DFT (r2SCAN) gives ZrPtGe [Pnma] a plasmonic figure of merit −ε′/ε″ at 633 nm of 0.00, a reflectivity at 633 nm of 54 %, a light transmittance τ_v of a layer of thickness 10 nm under daylight illumination of 22 % and a difference in %R between polarizations (λ = 633 nm) of 3 points.